formula & symmetry & theory & spectral position of the reflectivity minimum [nm] & minimum reflectance of the dip [%] \\
\hline
Al$_3$AuSi$_2$Zr$_3$ & No. 189 & r²SCAN & 440 & 47 \\
AlHf$_2$N MAX phase & - & r²SCAN & 580 & 45 \\
La2NbIr4Ge3 & P-4m2 & r²SCAN & 660 & 42 \\
AlSe$_3$Y$_4$ & No. 221 & r²SCAN & 560 & 31 \\